First-principles data

According to r2SCAN+rVV10, the PrMg (110)/SrUO$_{4}$ (11$\bar{2}$0) interface (remark: this method failed a lab check: work of separation) has a W$_{sep}$ of 2.82 J/m².

At the r2SCAN+rVV10 level, the InSb (110)/Rb$_{2}$CaH$_{4}$ (001) interface shows a W$_{sep}$ of 0.165 J/m², a minimum atom–atom distance between film and substrate of 3.61 Å and a dipole potential step across the interface of 0.594 eV.

According to r2SCAN+rVV10 with HSE06 band edges, F-43m BeTe(110) on Pnma La2TiO5(001) has a barrier height for holes going from BeTe to La$_{2}$TiO$_{5}$ of 3.21 eV and a barrier height for electrons going from La$_{2}$TiO$_{5}$ to BeTe of 0.498 eV.

At the r2SCAN+rVV10 level, Im-3m Nb(110) on R-3 CaPdF6(01-12) (remark: this method failed a lab check: work of separation) shows a W$_{sep}$ of 5.85 J/m².

At the r2SCAN+rVV10 level, the Cu$_{6}$Sn$_{5}$ (001)/PtSi (011) interface shows a W$_{sep}$ of 2.10 J/m², a minimum atom–atom distance between film and substrate of 2.38 Å and an interfacial contact potential of -0.534 eV.

At the r2SCAN+rVV10 with HSE06 band edges level, cubic ZrO$_{2}$ (111)/As$_{2}$Te$_{3}$ (001) shows a barrier height for holes going from ZrO$_{2}$ to As$_{2}$Te$_{3}$ of -2.89 eV and a barrier height for electrons going from As$_{2}$Te$_{3}$ to ZrO$_{2}$ of 1.44 eV.

According to r2SCAN+rVV10, the NdS (100)/KSnAs (10$\bar{1}$0) interface has a minimum atom–atom distance between film and substrate of 3.15 Å and a dipole potential step across the interface of -0.553 eV.

According to a dielectric-dependent hybrid + spin-orbit coupling, the K$_{0.5}$Na$_{0.5}$NbO$_{3}$/SrTiO$_{3}$ heterojunction (substrate: SrTiO$_{3}$(001)) has a barrier height for holes going from K$_{0.5}$Na$_{0.5}$NbO$_{3}$ to SrTiO$_{3}$ of -0.292 eV, a calculated band gap of K$_{0.5}$Na$_{0.5}$NbO$_{3}$ of 3.11 eV and a calculated band gap of SrTiO$_{3}$ of 3.45 eV.

At the r2SCAN+rVV10 level, the LaPd$_{3}$ (111)/AlN (10$\bar{1}$0) interface shows a minimum atom–atom distance between film and substrate of 2.17 Å and a dipole potential step across the interface of -0.854 eV.

At the r²SCAN level, the Y$_{4}$AlN$_{3}$(21$\bar{3}$0) surface in P6$_{3}$/mmc shows an E$_{vac}$ − E$_{F}$ of 2.46 eV.

According to r2SCAN+rVV10, the HfTe$_{3}$ (001)/PrSF (001) interface has a minimum atom–atom distance between film and substrate of 3.73 Å and a dipole potential step across the interface of -0.566 eV.

According to r2SCAN+rVV10 with HSE06 band edges, Fm-3m HfO2(110) on Fm-3m PbSe(110), fit 2 has a barrier height for holes going from HfO$_{2}$ to PbSe of -2.81 eV and a barrier height for electrons going from PbSe to HfO$_{2}$ of 2.31 eV.

At the r2SCAN+rVV10 level, R-3m TlBiTe2(10-11) on P21/c ZnAs2(010) shows a W$_{sep}$ of 0.578 J/m², a minimum atom–atom distance between film and substrate of 2.61 Å and a dipole potential step across the interface of -0.841 eV.

At the r2SCAN+rVV10 level, the Bi (0001)/SrMg$_{2}$As$_{2}$ (0001) interface shows a minimum atom–atom distance between film and substrate of 3.04 Å and a dipole potential step across the interface of 0.0444 eV.

At the HSE06 + spin-orbit coupling level, the Zn$_{0.5}$Mg$_{0.5}$S$_{0.4375}$Se$_{0.5625}$/Zn$_{0.75}$Cd$_{0.1875}$Mg$_{0.0625}$Se heterojunction (substrate: ZnSe(001)) shows a barrier height for electrons going from Zn$_{0.5}$Mg$_{0.5}$S$_{0.4375}$Se$_{0.5625}$ to Zn$_{0.75}$Cd$_{0.1875}$Mg$_{0.0625}$Se of -0.426 eV, a barrier height for holes going from Zn$_{0.5}$Mg$_{0.5}$S$_{0.4375}$Se$_{0.5625}$ to Zn$_{0.75}$Cd$_{0.1875}$Mg$_{0.0625}$Se of -0.639 eV, a calculated band gap of Zn$_{0.5}$Mg$_{0.5}$S$_{0.4375}$Se$_{0.5625}$ of 3.18 eV and a calculated band gap of Zn$_{0.75}$Cd$_{0.1875}$Mg$_{0.0625}$Se of 2.12 eV.

At the r2SCAN+rVV10 with HSE06 band edges level, I-42d CuInTe2(103) on P63/mmc WS2(0001) shows a barrier height for holes going from CuInTe$_{2}$ to WS$_{2}$ of 0.600 eV and a barrier height for electrons going from WS$_{2}$ to CuInTe$_{2}$ of -0.0723 eV.

At the r2SCAN+rVV10 level, the Cu$_{3}$SiTe$_{4}$(001) surface in I$\bar{4}$2m shows an E$_{vac}$ − E$_{F}$ of 5.14 eV.

According to HSE06 + spin-orbit coupling, the In$_{0.5}$Ga$_{0.5}$As/In$_{0.5}$Al$_{0.5}$As heterojunction (substrate: In$_{0.5}$Ga$_{0.5}$As(001)) has a barrier height for electrons going from In$_{0.5}$Ga$_{0.5}$As to In$_{0.5}$Al$_{0.5}$As of 0.500 eV, a barrier height for holes going from In$_{0.5}$Ga$_{0.5}$As to In$_{0.5}$Al$_{0.5}$As of 0.267 eV, a calculated band gap of In$_{0.5}$Ga$_{0.5}$As of 0.681 eV and a calculated band gap of In$_{0.5}$Al$_{0.5}$As of 1.45 eV.

At the r2SCAN+rVV10 level, Pm-3m NbRh3(100) on I4/mcm CuAl2(101), fit 2 shows a W$_{sep}$ of 4.86 J/m², a minimum atom–atom distance between film and substrate of 2.42 Å and an interfacial contact potential of -0.0325 eV.

At the r2SCAN+rVV10 with HSE06 band edges level, PdSe$_{2}$ monolayer in contact with Cu (110) (remark: the sheet didn't stay whole; this method failed a lab check: a barrier's change between two contacts, against spectra) shows an electron Schottky barrier of 0.854 eV and a hole Schottky barrier of 1.39 eV.

At the r2SCAN+rVV10 with HSE06 band edges level, PtTeS on Mo0.25W0.75Te2 (remark: unreliable, as it has next to no gap) shows a barrier height for electrons going from Mo$_{0.25}$W$_{0.75}$Te$_{2}$ to PtTeS of -1.13 eV.

At the r2SCAN+rVV10 with HSE06 band edges level, a bilayer with InOBr on top of WS$_{2}$ (remark: this method failed a lab check: barrier for holes) shows a barrier height for holes going from WS$_{2}$ to InOBr of 2.07 eV.

According to r2SCAN+rVV10, the FePt (101)/hexagonal MoS$_{2}$ (0001) interface (remark: this method failed a lab check: work of separation) has a W$_{sep}$ of 1.22 J/m².

According to r2SCAN+rVV10 with HSE06 band edges, CdTe (110)/Na$_{2}$S (110) has a barrier height for holes going from CdTe to Na$_{2}$S of 1.73 eV and a barrier height for electrons going from Na$_{2}$S to CdTe of -0.562 eV.